Calculated properties

Sc<sub>3</sub>InN<sub>4</sub> (No. 123), (110) face, 6.8 Å film
functional: HSE06+D3(BJ)-ATM
electron affinity: 2.41 eV

CuPt-ordered InGaAs<sub>2</sub>, (11-20) face, 4.2 Å film
functional: GGA-PBE
electron affinity: 3.39 eV

InGaN2, (11-20) film, about 8 Å thick (on the ordered crystal's own axes)
functional: GGA-PBE
electron affinity: 4.60 eV

BiSbTe<sub>3</sub> (No. 10), 2D form, 2 layers
functional: PBE+D3(BJ)
electron affinity: 4.35 eV

Hf<sub>2</sub>Se<sub>3</sub>S, 2D form
functional: HSEsol
electron affinity: 4.98 eV

MoSSe (No. 62), 2D form, 2 layers
functional: r²SCAN+D3(BJ)-ATM
electron affinity: 4.14 eV

aluminium antimonide (AlSb), (110) face, 8.8 Å film
functional: GGA-PBE
electron affinity: 4.04 eV
lab value: electron affinity = 3.65 eV (single crystal, (110) face, photoelectric threshold minus gap)

Ti<sub>5</sub>Te<sub>4</sub> (No. 87), (001) face, 3.7 Å film
functional: GGA-PBE
electron affinity: 3.85 eV

HfPt<sub>2</sub>S<sub>6</sub> (No. 162), 2D form, 2 layers
functional: GGA-PBEsol
electron affinity: 4.71 eV

Cs<sub>2</sub>BrCl (No. 166), (11-20) face, 10.0 Å film
functional: LAK
electron affinity: 1.14 eV

Cu<sub>3</sub>In<sub>2</sub>AlO<sub>6</sub> (No. 12), (100) face, 7.0 Å film
functional: SCAN
electron affinity: 5.51 eV

2H-zinc monoselenide, (10-10) face, 13.8 Å film
functional: HSE06@PBE
electron affinity: 3.67 eV
lab value: ZnSe (F-43m): electron affinity = 4.09 eV (300 K)

In4Te2SeS, sheet
functional: revPBE+D3(BJ)
remark: doubtful
electron affinity: 3.90 eV

ditantalum pentoxide (Ta<sub>2</sub>O<sub>5</sub>) (No. 59), (010) face, 13.0 Å film
functional: vdW-DF
electron affinity: 4.50 eV
lab value: Ta2O5 (phase not stated): electron affinity = 3.2 eV

Sr<sub>3</sub>CrN<sub>3</sub> (No. 176), (0001) face, 5.3 Å film
functional: GGA-PBE
remark: doubtful
electron affinity: 1.87 eV

α-trilithium antimonide, (0001) face, 16.7 Å film
functional: RPBE+D3
electron affinity: 2.32 eV
lab value: Li3Sb (hexagonal, P63/mmc): electron affinity = 2.9 eV (n-type)

HT-clinoenstatite magnesium metasilicate, (001) face, 9.9 Å film
functional: HSE06@PBE
electron affinity: 2.78 eV

CdTiBrCl<sub>5</sub>, 2D form
functional: GGA-PBE
electron affinity: 5.74 eV

Ga<sub>3</sub>AsSb<sub>2</sub> (No. 44), (100) face, 8.6 Å film
functional: HSE03
electron affinity: 3.77 eV

In<sub>2</sub>SeS (No. 160), 2D form, 2 layers
functional: PBE0@PBE
remark: doubtful
electron affinity: 4.30 eV

Cd<sub>2</sub>Zn<sub>2</sub>Se<sub>3</sub>Te (No. 8), (010) face, 4.2 Å film
functional: GGA-PBEsol
electron affinity: 3.44 eV

anhydrite (CaSO4) (Cmcm), (100) surface, 10.5 Å film
functional: PBE0@PBE
electron affinity: 0.89 eV

scandium orthotantalate (ScTaO<sub>4</sub>) (No. 119), (100) face, 5.9 Å film
functional: r²SCAN
electron affinity: 3.89 eV

chalcopyrite magnesium silicon nitride (No. 122), (110) face, 6.5 Å film
functional: TPSS
electron affinity: 2.78 eV

InAlN<sub>2</sub> (No. 156), (11-20) face, 9.9 Å film
functional: PBE+D4
electron affinity: 4.22 eV

Mg4CdS5 (I-4m2), (100) surface, 6.0 Å film
functional: HSE03
electron affinity: 3.09 eV

calcium dichloride (CaCl<sub>2</sub>), film, in (001) orientation,, about 10 Å thick, with Ba for the outermost Ca
functional: GGA-PBEsol
electron affinity: 1.17 eV

Y<sub>4</sub>CdAs<sub>4</sub>S (No. 160), (11-20) face, 6.8 Å film
functional: GGA-PBE
electron affinity: 3.38 eV

GaAlO<sub>3</sub> (No. 160), (11-20) face, 6.2 Å film
functional: TPSS
electron affinity: 4.25 eV

Ta<sub>2</sub>VN<sub>3</sub> (No. 189), (10-11) face, 4.8 Å film
functional: GGA-PBEsol
electron affinity: 4.00 eV

CdZn<sub>2</sub>SeTe<sub>2</sub> (No. 156), (11-20) face, 8.5 Å film
functional: PBE+D3
electron affinity: 3.69 eV

body-centered tetragonal carbon, (101) face, 8.6 Å film, hydrogen-capped
functional: DFT-LDA
electron affinity: 1.11 eV